Calculations on ordered Ge$_{0.5}$Si$_{0.5}$O$_{2}$ (P-3m1) with GGA-PBEsol (remark: doubtful: it includes the strain energy of another functional's geometry) yield a ΔE$_{f}$ of -2.07 eV/atom.
With PBE+D3(BJ), we obtain for ordered W$_{0.5}$Mo$_{0.5}$SSe (P-6m2) (-1% (0001) biaxial strain) a low-frequency dielectric constant of 13.3.
With MACE-MPA-0 (machine-learned potential), we obtain for CoZnTe2 (R3m) (+3% uniaxial strain along [1-100]) an atomic volume of 26.9 Å3/atom.
With GFN1-xTB (tight binding), we obtain for GeSi2N4 (Pm) (+2.4% biaxial strain in the (001) plane) an atomic volume of 12.1 Å3/atom.